Calculated properties

Compound, Symmetry, Case, measured, Functional, Remark, Magnetic moment per atom [μ_B/atom]
K1 La1 Mo1 O4, "I4mm, #107", -, -, PBE, -, 0.2
Au1 Mn1 S2, "R-3m, #166", -, -, LDA, -, 0.0
Co3 Fe3 O8, "R-3m, #166", -, -, r²SCAN, -, 0.6
Ni, "Fm-3m, #225", -, saturation moment per atom 0.61 μB (fcc), LDA (VWN), -, 0.6
B2 C1 Ni2 Pr1, "I4/mmm, #139", (110)-plane biaxial strain: +1.2%, -, PBEsol, "doubtful: the cells may be in different spin or electronic states, so their differences needn't come from the stated change", 0.3
Li2CrF5, C2/c, -, -, r²SCAN, -, 0.4
NiMn2Se4, Fd-3m, -, -, PBE, doubtful, 0.8
Ni1 P1 Se3, "R3, #146", (0001)-plane biaxial strain: +1.5%, -, HSE06, -, 0.0
Fe1 O4 Sb1, "F222, #22", (100)-plane biaxial strain: +2.4%, -, PBE, -, 0.0
Ba2 Fe1 Nb1 O6, "P4/mmm, #123", "ordered, space group P4/mmm, 67% unlike pairs", -, r²SCAN, -, 0.5
Fe1 Te4 Ti1, "P2/m, #10", "(100) plane strained biaxially by -3%, remaining dimensions unchanged", -, rVV10, -, 0.0
Ni1 O4 Y2, "I4/mmm, #139", -, -, LDA, -, 0.1
Co2 Fe3 Pt1, "P4/mmm, #123", -, -, PBE, -, 2.0
Cu1 Ni1, "Pm-3m, #221", -, -, LAK, -, 0.2
RuCoPtNi, Pmmm, on the lattice of FeCoPtNi, -, WC, -, 0.5
O6 Ru1 Sr2 Ti1, "P4/mmm, #123", (100)-plane biaxial strain: +3.6%, -, HSEsol, -, 0.1